[DFT (PBEsol)] amorphous InGaZnO4 with 6.9 OH per nm², band of the antisymmetric W-F stretch of F bonded to W (the higher in wavenumber of 2 such; one mode per cell) at the reacting site before the step O-WF5* + H2O → O-WF4(OH)* + HF (earlier: WF6 binds at O-H and loses F as HF), 1.2 nm² cell (remark: such values missed their lab check in r2SCAN+rVV10; one small patch, and a learned potential made the glass; less sure, as it couples to atoms that were held): harmonic wavenumber = 576 cm-1
[rev-vdW-DF2] solid Mn(C5H5)(C3H2F2)(CO)2 (C3H2F2 has SMILES C=C=C(F)F), P-1 molecular crystal with 2 formula units in the primitive unit cell (remark: this method missed its lab check on differences between like compounds; melting and decomposition are ignored; this method overstates metal-organics' vapor pressures, on average over tenfold; this functional's sublimation energies depend on the pseudopotentials): base-10 logarithm of the vapor pressure in Pa at 0 °C = -0.9, base-10 logarithm of the vapor pressure in Pa at 25 °C = 0.5, base-10 logarithm of the vapor pressure in Pa at 50 °C = 1.7, base-10 logarithm of the vapor pressure in Pa at 100 °C = 3.6, sublimation point at 1 Torr = 333 K
[vdW-DF2] NH2 adsorbed on bare RuO2(110), coverage 0.85 per nm², intact: shortest interfacial N-Ru bond, adsorbate N to substrate Ru = 1.93 Å
[HSE06 on r2SCAN geometries] amorphous In-Zn oxide (In:Zn = 5:1), O atom (bonded to 3 In and 1 Zn; 3.56 Å from the defect) at two interstitial H from a split H2 (charge 0; as one H on metal and a hydroxyl; the metals nearest to either H are In at 1.8 Å, Zn at 2.3 Å, Zn at 2.4 Å, In at 2.8 Å and In at 2.8 Å) (remark: such values missed their lab check; a learned potential made the glass): oxygen-17 quadrupolar coupling C_Q = 1.40 MHz